First-principles data

Cd4As2Se in P-6m2 was studied in GGA-PBEsol, where its volume equals 28.8 Å^3/atom.

Within GFN1-xTB (tight binding), Ga3AlAs4 in Pmm2 (+2% biaxial strain in the (100) plane) is found to have a volume of 24.1 Å^3/atom.

Within GGA-PBE, Pb2HfNbS6 in Pmm2 (remark: doubtful) is found to have a DOS within ~0.2 eV of EF of 0.259 states/eV per atom.

Experimentally, Bi2O3 (P-421c) has a = 7.741, c = 5.634 Å (β). Within r²SCAN, Bi₂O₃ in P4̄2₁c, tetragonal is found to have a nearest-neighbor distance averaged over all atoms of 2.120 Å, a cell parameter a of 7.851 Å, a c-axis length of 5.626 Å and a shortest interatomic distance involving Bi of 2.114 Å.